Calculated properties

Calculations on a stack of two MoSSe monolayers with r²SCAN+rVV10 yield an out-of-plane interlayer stiffness of 73.0 GPa/nm, a shear stiffness of 23.8 GPa/nm and an interlayer distance between facing atomic planes of 3.18 Å.

Calculations on a stack of two Hf₃Te₂ monolayers with r²SCAN+rVV10 yield an out-of-plane interlayer stiffness of 59.7 GPa/nm, a shear stiffness of 26.3 GPa/nm and an interlayer distance between facing atomic planes of 3.08 Å.

Calculations on a stack of two NiSeO₃ monolayers with r²SCAN+rVV10 yield an out-of-plane interlayer stiffness of 64.9 GPa/nm, a shear stiffness of 37.5 GPa/nm and an interlayer distance between facing atomic planes of 1.80 Å.

With r²SCAN+rVV10, we obtain for a stack of two Ta₂NiSe₆ monolayers an out-of-plane interlayer stiffness of 57.4 GPa/nm, a shear stiffness of 19.8 GPa/nm and an interlayer distance between facing atomic planes of 2.54 Å.

Calculations on bilayer Mn2SbTe2 with r²SCAN+rVV10 yield an out-of-plane interlayer stiffness of 56.7 GPa/nm, a shear stiffness of 14.1 GPa/nm and an interlayer distance between facing atomic planes of 3.05 Å.

With r²SCAN+rVV10, we obtain for a stack of two Ni₂AsTe₂ monolayers an out-of-plane interlayer stiffness of 40.6 GPa/nm, a shear stiffness of 11.1 GPa/nm and an interlayer distance between facing atomic planes of 3.37 Å.

Calculations on a stack of two PtI₄ monolayers with r²SCAN+rVV10 (remark: this method failed a lab check: normal stiffness) yield an out-of-plane interlayer stiffness of 39.0 GPa/nm.

Calculations on a stack of two AgNH₃Br monolayers with r²SCAN+rVV10 (remark: this method failed a lab check: normal stiffness) yield an out-of-plane interlayer stiffness of 49.9 GPa/nm.

With r²SCAN+rVV10, we obtain for a stack of two TaFeTe₄ monolayers an out-of-plane interlayer stiffness of 53.5 GPa/nm, a shear stiffness of 18.2 GPa/nm and an interlayer distance between facing atomic planes of 2.82 Å.

Calculations on a stack of two MnI₂ monolayers with r²SCAN+rVV10 (remark: this method failed a lab check: normal stiffness) yield an out-of-plane interlayer stiffness of 35.1 GPa/nm.

With r²SCAN+rVV10, we obtain for bilayer V2Te2O7F2 (remark: this method failed a lab check: normal stiffness) an out-of-plane interlayer stiffness of 157 GPa/nm.

With r²SCAN+rVV10, we obtain for the MgCl₂ bilayer (space group No. 164) (remark: this method failed a lab check: normal stiffness) an out-of-plane interlayer stiffness of 40.9 GPa/nm.

With r²SCAN+rVV10, we obtain for a stack of two MgTl₂Se₄ monolayers an out-of-plane interlayer stiffness of 42.9 GPa/nm, a shear stiffness of 9.19 GPa/nm and an interlayer distance between facing atomic planes of 2.99 Å.

Calculations on bilayer Mn(OH)2 with r²SCAN+rVV10 (remark: this method failed a lab check: normal stiffness) yield an out-of-plane interlayer stiffness of 156 GPa/nm.

Calculations on a stack of two La₂PI₂ monolayers with r²SCAN+rVV10 (remark: this method failed a lab check: normal stiffness) yield an out-of-plane interlayer stiffness of 33.9 GPa/nm.

Calculations on a stack of two CrAgP₂S₆ monolayers with r²SCAN+rVV10 yield an out-of-plane interlayer stiffness of 47.4 GPa/nm, a shear stiffness of 11.9 GPa/nm and an interlayer distance between facing atomic planes of 2.84 Å.